Computed values

[HSE06-D3(BJ)//r²SCAN+rVV10] (110) ZnF2, reaction ZnH* + F* + SiH4(g) → ZnH2* + SiH3F(g) at a top Zn atom (originally bonded to 5 F), 1.65 nm² slab cell (remark: not checked against measurements; a state may be metastable): ΔE_rxn for the ligand-uptake step = 0.25 eV
[r²SCAN+rVV10] bare α-Al2O3(0001), reaction Al(dmae)* + Hdmae(g) → Al(dmae)2* + H* (on O) (dmae = 2-dimethylaminoethoxide) at a top Al atom (originally bonded to 3 O), 1.37 nm² cell (remark: not checked against measurements; crowded by its periodic images): ΔE_rxn for the ligand-uptake step = -3.51 eV
[HSE06-D3(BJ)//r²SCAN+rVV10] fluorinated β-Ga2O3(010), with 11.6 F per nm², reaction Ga(C2H5)* + F* + C2H6(g) → Ga(C2H5)2* + HF(g) at a top Ga atom (originally bonded to 3 F and 2 O), 1.37 nm² cell (remark: not checked against measurements; a state may be metastable; the surface is metastable, as it has a lower form): ΔE_rxn for the ligand-uptake step = 1.90 eV
[ωB97M-V//r²SCAN+rVV10] bare anatase TiO2(101), reaction Ti(OCH3)3* + CH3OH(g) → Ti(OCH3)4* + H* (on O) at a top Ti atom (originally bonded to 5 O), 1.55 nm² cell (remark: not checked against measurements; a state may be metastable): ΔE_rxn for the ligand-uptake step = -0.59 eV
[r²SCAN+rVV10] β-ZrF4(100) with one added ZrF4 unit, reaction Zr(PMe3)* + PMe3(g) → Zr(PMe3)2* at the added Zr atom (originally bonded to 6 F), 1.54 nm² slab cell (remark: not checked against measurements; a state may be metastable): ΔE_rxn for the ligand-uptake step = -1.16 eV
[rev-vdW-DF2//r²SCAN+rVV10] Rh(111) with an adatom, reaction RhCl2* + PMe3(g) → RhCl2(PMe3)* at the added Rh atom (originally bonded to 3 Rh), 1.55 nm² cell (remark: not checked against measurements; a state may be metastable; its electronic state is in doubt; r2SCAN+rVV10's magnetism here may be an artefact): ΔE_rxn for the ligand-uptake step = -2.09 eV
[ωB97M-V//r²SCAN+rVV10] α-AlF3(01-12) at its fivefold-coordinated site, reaction Al(NMe2)* + F* + Ga(NMe2)3(g) → Al(NMe2)2* + GaF(NMe2)2(g) at a top Al atom (originally bonded to 5 F), 1.92 nm² slab cell (remark: not checked against measurements; a state may be metastable): ΔE_rxn for the ligand-uptake step = 0.98 eV
[RPBE//r²SCAN+rVV10] (110) CuI, reaction Cu(CO)* + CO(g) → Cu(CO)2* at a top Cu atom (originally bonded to 3 I), 1.52 nm² slab cell (remark: not checked against measurements; a state may be metastable; includes a rearrangement of the surface): ΔE_rxn for the ligand-uptake step = 0.12 eV
[r²SCAN+rVV10] (111) CdF2, reaction Cd* + F* + Hhfac(g) → Cd(hfac)* + HF(g) at a top Cd atom (originally bonded to 7 F), 1.50 nm² slab cell (remark: not checked against measurements): ΔE_rxn for the ligand-uptake step = -0.10 eV
[rev-vdW-DF2//r²SCAN+rVV10] β-ZrF4 (-111) facet, reaction ZrBr2* + F* + SiBr4(g) → ZrBr3* + SiFBr3(g) at a top Zr atom (originally bonded to 6 F), 1.80 nm² slab cell (remark: not checked against measurements; a state may be metastable): ΔE_rxn for the ligand-uptake step = 0.01 eV
[HSE06-D3(BJ)//r²SCAN+rVV10] HfO2(-111) (monoclinic, fluorinated surface, 18.3 F/nm²), reaction Hf(OCH3)3* + F* + Si(CH3)3(OCH3)(g) → Hf(OCH3)4* + SiF(CH3)3(g) at a top Hf atom (originally bonded to already come out onto the surface, 6.3 Å from its site, and has 6 F), with surface reconstruction, 1.31 nm² surface cell (remark: not checked against measurements; includes a rearrangement of the surface; the surface has many rebuilt forms, and lower ones may exist; the surface is metastable, as it has a lower form): ΔE_rxn for the ligand-uptake step = -0.32 eV
[RPBE//r²SCAN+rVV10] LaF3(0001), reaction La* + F* + SiCl4(g) → LaCl* + SiFCl3(g) at a top La atom (originally bonded to 9 F), 1.33 nm² cell (remark: not checked against measurements): ΔE_rxn for the ligand-uptake step = -0.39 eV